Computed values

Co2LaGe2(1 0 1) surface (space group I4/mmm, tetragonal), terminated by half a layer of La over Co
functional: r2SCAN
work function: 2.9 eV

GaAlN2 (space group P3m1), N on Ga's site, in the growth that favours it most
functional: r2SCAN with HSE06 band edges
formation energy with Fermi level at valence band top (charge +2): 5.96 eV
formation energy with Fermi level at valence band top (charge +1): 6.68 eV
formation energy with Fermi level at valence band top (charge 0): 8.78 eV
formation energy with Fermi level at valence band top (charge -1): 11.55 eV
formation energy with Fermi level at valence band top (charge -2): 15.57 eV